Computed values

When substitutional nickel on the zinc site in Al3ZnNb2 in P63/mmc, #194 (1-in-6 replacement) is calculated with HSE06 hybrid DFT, the substitution energy is -1.80 eV.
When substitutional zirconium on the tantalum site in Nb3Ta2HfN6 in P-6m2, #187 (1-in-8 replacement) is calculated with GGA-PBEsol, the substitution energy is -1.09 eV.
When Cd substituting for Cu in La2AuCu2 in P4/mbm (1 in 12) is calculated with r2SCAN+rVV10 (remark: doubtful: it includes the strain energy of another functional's geometry), the substitution energy is 0.26 eV.
We ran GGA-PBEsol on substitutional lead on the thallium site in TlPd2Se3 in P-3m1, #164 (1-in-6 replacement) and found that its substitution energy is 0.10 eV.
We ran MACE-MPA-0 (machine-learned potential) on Ru substituting for Pd (site 2 of 2) in D022 NbPd3 in I4/mmm (1 in 27) and found that its substitution energy is 0.84 eV.
When Zn substituting for Al (site 1 of 2) in GaAl3P4 in Pmm2 (1 in 12) is calculated with PET-OMat-S (machine-learned potential), the substitution energy is 1.14 eV.
We ran r2SCAN+rVV10 on Bi substituting for Te in Zr2N2Te in P63/mmc (1 in 6) and found that its substitution energy is 1.66 eV.
We ran GGA-PBEsol on Bi substituting for Ta (site 1 of 2) in Ta2TiSiC4 in P3m1 (1 in 8) and found that its substitution energy is 4.23 eV.
We ran HSE06 hybrid DFT on substitutional cobalt on the copper site (next to 5 Al, 2 Cu and 3 Pt) in Al4Cu3Pt2 in P2/m, #10 (1-in-12 replacement) and found that its substitution energy is 0.28 eV.
We ran rVV10 on Fe substituting for Pb in alpha-PbO2 in Pbcn (1 in 8) (remark: doubtful: it includes the strain energy of another functional's geometry) and found that its substitution energy is -0.43 eV.
When substitutional aluminum on the iron site (site 3 of 3) in NiPt2Fe2Mn in P4/mmm, #123 (1-in-16 replacement) is calculated with r2SCAN+rVV10 (remark: not the ground state; doubtful: it includes the strain energy of another functional's geometry), the substitution energy is -1.48 eV.
When substitutional antimony on the tin site in Sn2Zr3Sc in P-4m2, #115 (1-in-8 replacement) is calculated with r2SCAN meta-GGA, the substitution energy is -0.63 eV.
We ran SevenNet-0 (machine-learned potential) on substitutional antimony on the tellurium site (site 1 of 3) in MoWSeTe3 in Pmm2, #25 (1-in-12 replacement) (remark: doubtful: it includes the strain energy of another functional's geometry) and found that its substitution energy is 0.45 eV.
When substitutional iron on the hafnium site in NiPt2Hf in P4/mmm, #123 (1-in-8 replacement) is calculated with r2SCAN meta-GGA, the substitution energy is 2.68 eV.
We ran WC on substitutional sulfur on the bromine site in HgBa2O2Br2 in C2/m, #12 (1-in-8 replacement) and found that its substitution energy is 2.70 eV.
We ran WC on substitutional copper on the silicon site (6-fold site) in Ni12Zr2Si7 in P-3, #147 (1-in-14 replacement) (remark: doubtful: it includes the strain energy of another functional's geometry) and found that its substitution energy is 1.99 eV.
When substitutional platinum on the silver site in InAg2Mg in Fm-3m, #225 (1-in-16 replacement) is calculated with r2SCAN meta-GGA, the substitution energy is -1.45 eV.
We ran r2SCAN meta-GGA on Ca substituting for Ba (10-fold site) in Ba2CdS3 in Pnma (1 in 16) and found that its substitution energy is 0.77 eV.
When substitutional phosphorus on the tellurium site (next to 4 Zn) in Zn2HgS2Te in P3m1, #156 (1-in-8 replacement) is calculated with GGA-PBEsol, the substitution energy is 0.37 eV.
We ran GGA-PBEsol on substitutional gold on the copper site in CuRu2Ti3 in P4/mmm, #123 (1-in-4 replacement) and found that its substitution energy is -0.50 eV.
When substitutional beryllium on the gold site in L12-ordered CuAu3 (1-in-24 replacement) is calculated with r2SCAN-L (remark: doubtful: it includes the strain energy of another functional's geometry), the substitution energy is 0.41 eV.
We ran optB88-vdW on substitutional arsenic on the phosphorus site in PdSrP in P63/mmc, #194 (1-in-8 replacement) (remark: doubtful: it includes the strain energy of another functional's geometry) and found that its substitution energy is 0.20 eV.
We ran r2SCAN+SOC on substitutional silver on the mercury site in ordered Hg0.25Zn0.75Te in Pmn21, #31 (1-in-4 replacement) (remark: doubtful: it includes the strain energy of another functional's geometry) and found that its substitution energy is 0.55 eV.
We ran r2SCAN+D3(BJ) on substitutional indium on the zirconium site (site 1 of 2) in ZrHfSe2Te2 in P3m1, #156 (1-in-6 replacement) and found that its substitution energy is 3.16 eV.
We ran PET-OMat-S (machine-learned potential) on substitutional gallium on the silicon site (site 2 of 2) in Pt4ThLaSi4 in C2/m, #12 (1-in-12 replacement) and found that its substitution energy is 0.30 eV.
When Ba substituting for Rb in CsRb2MgBr5 in Immm (1 in 8) is calculated with r2SCAN+D3(BJ) (remark: doubtful), the substitution energy is 0.76 eV.
When Pt substituting for Rh in MnRh2S4 in I41/amd (1 in 8) is calculated with MACE-MPA-0 (machine-learned potential), the substitution energy is 0.44 eV.
When substitutional rhenium on the aluminum site (site 1 of 2) in Al2CaO4 in P21/m, #11 (1-in-8 replacement) is calculated with rev-vdW-DF2 (remark: doubtful: it includes the strain energy of another functional's geometry), the substitution energy is 7.44 eV.
We ran HSE06 hybrid DFT on substitutional gallium on the germanium site (5-fold site) in Zn4CaGe3 in P4/mmm, #123 (1-in-12 replacement) and found that its substitution energy is -0.25 eV.
We ran PET-MAD-S 1.6 (machine-learned potential) on Li substituting for Zn in Mg6ZnAl in C2/m (1 in 4) and found that its substitution energy is -0.15 eV.
We ran PET-OMat-S (machine-learned potential) on substitutional cobalt on the nickel site (next to 9 Ni and 3 Sn) in SnNi5 in R32, #155 (1-in-20 replacement) and found that its substitution energy is 0.38 eV.
When substitutional cadmium on the indium site in In2ZnPt9 in P4/mmm, #123 (1-in-4 replacement) is calculated with HSE06 hybrid DFT, the substitution energy is 0.96 eV.